Simulation summary

HfRu2Si2 (I4/mmm), Ga substituting for Si, 1 in 10 by HSE06 hybrid DFT → electronic density of states near the Fermi level (within about 0.4 eV) 0.270 states/eV per atom
YNi3Si3 (I4/mmm) by r2SCAN meta-GGA → electronic density of states near the Fermi level (within about 0.4 eV) 0.349 states/eV per atom
Cu4 Sb1 Sn1 (F-43m, No. 216) by BEEF-vdW → electronic density of states near the Fermi level (within about 0.4 eV) 0.330 states/eV per atom
Mg1 Ni4 Sc1 (F-43m, No. 216), neutral Mg-site vacancy (V(Mg)), cell size N_atoms = 24 by HSE06 hybrid DFT → electronic density of states near the Fermi level (within about 0.4 eV) 0.552 states/eV per atom
Hf1 N6 Nb3 Ta2 (P-6m2, No. 187), C replacing N (C(N)) (next to 6 Nb), sublattice concentration 1/24 by HISS → electronic density of states near the Fermi level (within about 0.4 eV) 0.168 states/eV per atom
D03 Fe3Ga, Pt replacing Fe (Pt(Fe)) (next to 4 Fe and 4 Ga), sublattice concentration 1/24 by r2SCAN meta-GGA (remark: doubtful: the average over energy may be far from the value at the Fermi level itself, and can even change the other way) → electronic density of states near the Fermi level (within about 0.4 eV) 0.676 states/eV per atom
orthorhombic MnAl6, Pt replacing Mn (Pt(Mn)), sublattice concentration 1/6 by r2SCAN meta-GGA → electronic density of states near the Fermi level (within about 0.4 eV) 0.290 states/eV per atom
Cu3 Ni1 (C2/m, No. 12), neutral Cu-site vacancy (V(Cu)) (site 1 of 3), cell size N_atoms = 32 by DFT (PBEsol) (remark: doubtful: the average over energy may be far from the value at the Fermi level itself, and can even change the other way) → electronic density of states near the Fermi level (within about 0.4 eV) 0.629 states/eV per atom
Ag1 Al2 Ti1 (P4mm, No. 99) by DFT (PBEsol) → electronic density of states near the Fermi level (within about 0.4 eV) 0.532 states/eV per atom
rock-salt ZrC (Fm-3m) by r2SCAN meta-GGA → electronic density of states near the Fermi level (within about 0.4 eV) 0.135 states/eV per atom
V2TiMoO8 (Cmm2) by MS-PBEl → electronic density of states near the Fermi level (within about 0.4 eV) 0.298 states/eV per atom, electron spin polarization in an energy window around EF 89.30 %, maximum spin magnetic moment on a single atom 1.531 Bohr magnetons
B6 Fe1 Ni5 (Amm2, No. 38), Al replacing B (Al(B)) (site 1 of 4), sublattice concentration 1/18 by r2SCAN meta-GGA → electronic density of states near the Fermi level (within about 0.4 eV) 0.303 states/eV per atom, electron spin polarization in an energy window around EF -3.69 %, cell spin magnetic moment 4.731 Bohr magnetons, maximum spin magnetic moment on a single atom 1.627 Bohr magnetons
Rh3 Sc1 Si7 (R-3c, No. 167), Al replacing Si (Al(Si)) (9-fold site), sublattice concentration 1/28 by HSEsol → electronic density of states near the Fermi level (within about 0.4 eV) 0.062 states/eV per atom
marcasite-type ruthenium dinitride by MS-PBEl → electronic density of states near the Fermi level (within about 0.4 eV) 0.383 states/eV per atom
Al3 Cu4 Zn1 (Pmma, No. 51), neutral Zn-site vacancy (V(Zn)), cell size N_atoms = 32 by DFT-LDA → electronic density of states near the Fermi level (within about 0.4 eV) 0.221 states/eV per atom
Ag2 Al1 (P4/nmm, No. 129) by HISS (remark: doubtful) → electronic density of states near the Fermi level (within about 0.4 eV) 0.286 states/eV per atom
Au1 Sc4 Zn3 (P4/mmm, No. 123), Mg replacing Zn (Mg(Zn)) (site 3 of 3), sublattice concentration 1/12 by r2SCAN+SOC → electronic density of states near the Fermi level (within about 0.4 eV) 0.667 states/eV per atom
Au1 Ca1 Ge1 Zn2 (I4mm, No. 107), neutral Ca antisite on the Au site (Ca(Au)), cell size N_atoms = 25 by DFT (PBEsol) → electronic density of states near the Fermi level (within about 0.4 eV) 0.331 states/eV per atom
Ni1 Rh3 Zn4 (P4/mmm, No. 123), Mn replacing Ni (Mn(Ni)), sublattice concentration 1/4 by r2SCAN meta-GGA → electronic density of states near the Fermi level (within about 0.4 eV) 0.515 states/eV per atom, electron spin polarization in an energy window around EF -6.66 %, cell spin magnetic moment 4.383 Bohr magnetons, maximum spin magnetic moment on a single atom 3.995 Bohr magnetons
Al27 Ir8 Ta1 (R3m, No. 160), dopants on mutually distant sites by BLYP → electronic density of states near the Fermi level (within about 0.4 eV) 0.181 states/eV per atom
Ge2 Ru2 Yb1 (I4/mmm, No. 139), neutral Ge antisite on the Ru site (Ge(Ru)), cell size N_atoms = 25 by HSE12s → electronic density of states near the Fermi level (within about 0.4 eV) 0.359 states/eV per atom
YbRu2P2 (I4/mmm) by rMS-RPBEl → electronic density of states near the Fermi level (within about 0.4 eV) 0.319 states/eV per atom
S7 Se1 Ta3 W1 (Cm, No. 8), Br replacing S (Br(S)) (site 2 of 7), sublattice concentration 1/21 by r2SCAN meta-GGA → electronic density of states near the Fermi level (within about 0.4 eV) 0.467 states/eV per atom
ordered Ag5ZnAs0.5P0.5 (I4/mmm, No. 139) by HSE06 hybrid DFT → electronic density of states near the Fermi level (within about 0.4 eV) 0.234 states/eV per atom, frequency of the highest optical mode at Γ in the computed cell 243.6 1/cm, energy relative to the composition-weighted average of Ag5ZnP and Ag5ZnAs in their P4/mmm forms 0.143 meV/atom
In1 Lu2 Ni2 (P4/mbm, No. 127), Hg replacing In (Hg(In)), sublattice concentration 1/6 by HISS → electronic density of states near the Fermi level (within about 0.4 eV) 0.395 states/eV per atom
Ag1 Cu4 Ga3 Y2 (P-4m2, No. 115), neutral Ga antisite on the Y site (Ga(Y)), cell size N_atoms = 30 by BEEF-vdW → electronic density of states near the Fermi level (within about 0.4 eV) 0.507 states/eV per atom
Ag6 Au1 Pd1 (P-6m2, No. 187), Zn replacing Au (Zn(Au)), sublattice concentration 1/6 by r2SCAN+SOC → electronic density of states near the Fermi level (within about 0.4 eV) 0.255 states/eV per atom
IrCuIn4 (P4/mmm), neutral Ir vacancy, 24-atom cell by r2SCAN+rVV10 → electronic density of states near the Fermi level (within about 0.4 eV) 0.418 states/eV per atom
ordered RhNiAs0.5P0.5 (P4mm, No. 99), Cu replacing Rh (Cu(Rh)) (next to 1 P), sublattice concentration 1/8 by HSE06 hybrid DFT → electronic density of states near the Fermi level (within about 0.4 eV) 0.263 states/eV per atom
Y5SbSe4 (C2/m) by DFT-LDA → electronic density of states near the Fermi level (within about 0.4 eV) 0.487 states/eV per atom
α-ThSi2-type strontium disilicide, Zr replacing Sr (Zr(Sr)), sublattice concentration 1/10 by SOGGA → electronic density of states near the Fermi level (within about 0.4 eV) 0.310 states/eV per atom
HfCo4Ga3 (P4/mmm), Sc substituting for Hf, 1 in 4 by r2SCAN meta-GGA → electronic density of states near the Fermi level (within about 0.4 eV) 0.596 states/eV per atom